DFT results

Calculations on PbSiGe10 (P1) with vdW-DF yield a mean atomic volume of 25 A^3/atom.
Calculations on Sn replacing P (Sn<sub>P</sub>) in cristobalite-type boron orthophosphate (#82) (1/5 substitution) with DFT (PBE) yield a lattice parameter a of 4.527 Å, a unit-cell edge length c of 6.851 Å, a mean dopant-site bond length (CN = 4) of 1.955 Å and a change in average atomic volume of 6.172 %.
Calculations on a (010) film of GaAl2As3 (about 12 Å thick ({110} on the underlying cubic axes), with Sb for the outermost As) with revPBE yield an EA of 3.8 eV.
With DFT (PBEsol), we obtain for β-tin elemental silicon (#141) a density of states within about 0.2 eV of the Fermi energy of 0.352 states/eV per atom and an average Fermi velocity of 12.63 10⁵ m/s.
Calculations on magnesium metasilicate (MgSiO<sub>3</sub>) (#12) with revPBE+D3(BJ) yield an average electron effective mass of 0.39 m_0.
With DFT (PBE), we obtain for a (001) film of TiAl2 (about 12 Å thick, with Si for the outermost Al) an electron work function of 3.9 eV.
Calculations on the (11-20) facet of TiNbN<sub>2</sub> (#187) (4.4-Å-thick slab) with DFT (PBE) yield a density of states within about 0.2 eV of the Fermi energy of 0.620 states/eV per atom.
Calculations on the (11-20) surface of Si2CGe (R3m) (3.5 Å film) with revPBE yield an EA of 4.1 eV.
Calculations on the (001) surface of MnP-type PtGe (Pnma) (6.1 Å film) with DFT (PBEsol) yield a density of states within about 0.2 eV of the Fermi energy of 0.507 states/eV per atom.
Calculations on an isolated sheet of CuTe<sub>2</sub>Cl (#14) (2-layer) with hybrid DFT (HSE06) yield a computed smallest direct gap of 1.523 eV.
Calculations on In<sub>2</sub>Ga<sub>2</sub>AlSb<sub>5</sub> (#20) with DFT (r2SCAN) yield a mean atomic volume of 31 A^3/atom.
With Stillinger-Weber (force field), we obtain for monoclinic Cd4Zn2SeSTe4 (C2) a compression modulus of 51 GPa.
Calculations on Hf<sub>2</sub>PtNiGe<sub>2</sub> (#160) with SevenNet-0 (machine-learned potential) (remark: without LO-TO splitting) yield an ω<sub>max</sub>(Γ) of 202 cm⁻¹.
Calculations on a substitutional Se impurity at the S site (site 4 of 6) in monoclinic MoPdS6Ti (Cm) (1 in 18) with r2SCAN+D3(BJ)+SOC (remark: doubtful: it includes the strain energy of another functional's geometry) yield a substitution energy of 0.3 eV.
With revPBE, we obtain for an isolated sheet of indium(II) selenide (InSe) an EA of 4.0 eV.
With PBE+D3(BJ), we obtain for an isolated sheet of SnPtS<sub>2</sub>SeTe (#6) (1 layer thick) (remark: doubtful) an EA of 4.2 eV.
Calculations on the (010) facet of magnesium orthostannate (Mg<sub>2</sub>SnO<sub>4</sub>) (#55) (14.7-Å-thick slab) with DFT (PBEsol) yield an average distance from each atom to its closest neighbor of 1.994 Å, a film thickness (nucleus to nucleus) of 13.09 Å and a shortest interatomic distance of 1.867 Å.
With DFT (PBEsol), we obtain for the (110) surface of NdB6 (Pm-3m) (5.8 Å film) a magnetic moment of 0.5 μ_B/atom.
Calculations on the (100) facet of hafnium silicon selenide (HfSiSe) (#129) (7.1-Å-thick slab) with DFT (r2SCAN) yield an EA of 4.7 eV.
Calculations on the (001) facet of rutile-type nickelous fluoride (6.1-Å-thick slab) with DFT (PBEsol) (remark: doubtful) yield a specific surface energy of 0.9 J/m2.
Calculations on Y<sub>4</sub>Ta<sub>2</sub>Nb<sub>2</sub>O<sub>15</sub>N (#1) with DFT (r2SCAN) yield a highest spin magnetic moment among all atomic sites of 0.572 μB.
Calculations on ordered Sc<sub>0.8</sub>In<sub>0.2</sub>N (#87) with rev-vdW-DF2 (remark: doubtful: it includes the strain energy of another functional's geometry) yield a formation energy from the elements of -1.6 eV/atom.
With PBE+D3(BJ), we obtain for an isolated sheet of ordered AlSe<sub>0.5</sub>S<sub>0.5</sub> (#160) (2-layer) (remark: doubtful) a valence band maximum below the vacuum level of 5.8 eV.
With DFT (PBEsol), we obtain for ordered CuI<sub>0.75</sub>Cl<sub>0.25</sub> (#215) a computed electronic band gap of 0.9 eV.